Computed values

Calculations on a neutral molybdenum vacancy (site 1 of 3) in WMo3S6Se2 (P3m1) (simulation box of 36 atoms) with PBE+D3(BJ) yield an average outward breathing displacement of the defect's nearest neighbours of 0.053 Å and a maximum host-atom displacement of 0.079 Å.
Calculations on a neutral zirconium antisite on the aluminum site (site 2 of 3) in tetragonal ZrAl3 (simulation box of 32 atoms) with PBEsol yield an average outward breathing displacement of the defect's nearest neighbours of 0.029 Å and a maximum host-atom displacement of 0.055 Å.
With rev-vdW-DF2, we obtain for a neutral bismuth antisite on the antimony site in SnBiSbTe4 (R3m) (simulation box of 28 atoms) an average outward breathing displacement of the defect's nearest neighbours of 0.046 Å and a maximum host-atom displacement of 0.062 Å.
With rVV10, we obtain for a neutral tellurium vacancy (site 2 of 6) in Ge3Bi2Te6 (Cm) (simulation box of 33 atoms) an average outward breathing displacement of the defect's nearest neighbours of 0.279 Å and a maximum host-atom displacement of 0.282 Å.
Calculations on a neutral tellurium antisite on the selenium site in SnGeSeTe (R3m) (simulation box of 28 atoms) with PBE yield an average outward breathing displacement of the defect's nearest neighbours of 0.079 Å and a maximum host-atom displacement of 0.129 Å.
Calculations on a neutral titanium vacancy in Li4TiO4 (Cmcm) (simulation box of 36 atoms) with PBE yield an average outward breathing displacement of the defect's nearest neighbours of 0.344 Å and a maximum host-atom displacement of 0.410 Å.
Calculations on a neutral silicon vacancy in SiSe2 (Ibam) (simulation box of 36 atoms) with PBE+D3(BJ) yield an average outward breathing displacement of the defect's nearest neighbours of -0.395 Å and a maximum host-atom displacement of 0.746 Å.
Calculations on a neutral tungsten vacancy (site 3 of 4) in ordered WS1.75Te0.25 (P3m1) (simulation box of 36 atoms) with r²SCAN+D3(BJ) yield an average outward breathing displacement of the defect's nearest neighbours of 0.069 Å and a maximum host-atom displacement of 0.115 Å.